First-principles data

Compound  Symmetry  Functional  Mean spin polarisation of a current that phonons alone scatter [%]  Largest spin polarisation along any direction of a current that phonons alone scatter [%]  Size of the mean spin polarisation of a current that phonons alone scatter [%]  Phonon-limited resistivity at 300 K along the best direction [μΩ cm]
NiPd3  I4/mmm  DFT-PBEsol  59  62  59  4.23
tetragonal Co4Pt5  I4/mmm, no. 139  DFT-PBEsol  81  81  81  6.47
CoPd5  Cmmm  DFT-PBEsol  75  81  75  4.42
monoclinic FeCo4Al  C2/m, no. 12  DFT-PBEsol  94  97  94  6.56
cubic MnPd7  Fm-3m, no. 225  DFT-PBEsol  44  44  44  7.29
rhombohedral VMnCo4Ge2  R-3m, no. 166  DFT-PBEsol  100  100  100  93.89
Cr23C6-type Fe23B6  -  DFT-PBEsol  61  61  61  105.29
tetragonal LaNi4Pd8  I4/mmm, no. 139  DFT-PBEsol  70  72  70  11.14